Zr6C2N (space group P42/mnm) was studied in r2SCAN, where its bulk elastic modulus equals 168 GPa.

Within HSE06, La$_3$AcO$_4$Cl$_4$ (space group Pmm2) is found to have a calculated direct band gap of 5.68 eV.

Experiment gives Zr (α (hcp), P63/mmc) a mean surface energy of 1.9 J/m². Within r2SCAN, omega-Zr(11-22) surface (space group P6/mmm) is found to have an E$_{surf}$ of 1.8 J/m².

ZrMoMn (space group Imma) was studied in r2SCAN, where its maximum atomic magnetic moment μ$_{max}$ equals 2.75 μ_B, its magnetization equals 0.00 T, its absolute value of the spin polarization at E$_F$ equals 0.00 % and its min(E$_{non}$-FM) − E$_{FM}$ equals -74 meV per magnetic atom.

Within r2SCAN+rVV10, Rh$_7$Bi$_4$S$_4$ (space group C2/m) is found to have a G of 33 GPa and an elastic modulus (E) of 91 GPa.

Ta3W6Mo (space group P4/mmm) was studied in r2SCAN, where its volume per atom equals 16 Å3/atom.

Within r2SCANh, WGe$_2$ (space group Pnma) is found to have a volume per atom of 16 Å3/atom.

Within r2SCAN, MgPd$_8$Zn$_2$ (space group C2/m) is found to have a G of 50 GPa and an elastic modulus (E) of 136 GPa.